DFT results

We ran r2SCAN+rVV10 on the reaction Hf(NMe2)4 → C8H23HfN4* + H* (by C-H scission; Hf(NMe2)4 = tetrakis(dimethylamido)hafnium) at a full inhibitor layer of benzenethiol (bound by PhSH → C6H5S* + ½ H2; 1.9 per nm²) on clean Ru(0001) (1.57 nm² surface unit cell) (remark: the inhibitors move aside, over an unknown barrier) and found that its q_Bader of the reacting Ru atom at the transition state is 0.02 e, its q_Bader of the reacting C atom at the transition state is 0.71 e and its q_Bader of the reacting H atom at the transition state is -0.24 e.